DFT results

Formula & Space group & Case & Theory & Remark & Result \\
\hline
4H-SiC & - & aluminum interstitial, most stable configuration on the diffusion path & r²SCAN & a rival form or path lies close; not checked against measurements & lowest principal value of the elastic dipole (positive if it expands the crystal) (charge +1, Fermi level at the valence band top) 16.9 eV; middle principal value of the elastic dipole (positive if it expands the crystal) (charge +1, Fermi level at the valence band top) 18.7 eV; highest principal value of the elastic dipole (positive if it expands the crystal) (charge +1, Fermi level at the valence band top) 25.1 eV \\
monoclinic HfO2 & P21/c & Mg on Hf's site next to a vacancy of O, in its lowest form at each charge & r²SCAN & not checked against measurements & lowest principal value of the elastic dipole (positive if it expands the crystal) (charge -2, Fermi level at the valence band top) -4.4 eV; middle principal value of the elastic dipole (positive if it expands the crystal) (charge -2, Fermi level at the valence band top) -2.5 eV; highest principal value of the elastic dipole (positive if it expands the crystal) (charge -2, Fermi level at the valence band top) 6.5 eV \\